AuSb₂F₁₂ [#2] by HSE06+D3(BJ) (remark: doubtful: the average over energy may be far from the value at the Fermi level itself, and can even change the other way) -> electronic DOS in a window of about ±0.4 eV centered on the Fermi energy 0.169 states/eV per atom
CuIn₄MnSe₈ [#160], point defect Vac_{In}⁰ (6-fold site), 28-atom simulation cell by r2SCAN meta-GGA -> electronic DOS in a window of about ±0.4 eV centered on the Fermi energy 0.406 states/eV per atom, DOS spin polarization near EF 41.63 %, cell spin magnetic moment 5.024 μ_B, maximum site-projected spin moment 3.984 μ_B
Nb₆WIr [#38], point defect Ti_{Nb} (site 1 of 4), substitution level 1/24 by DFT (PBEsol) -> electronic DOS in a window of about ±0.4 eV centered on the Fermi energy 0.737 states/eV per atom
Fe₄AlSi₃ [#123], point defect In_{Al}, substitution level 1/4 by r²SCAN+SOC -> electronic DOS in a window of about ±0.4 eV centered on the Fermi energy 0.451 states/eV per atom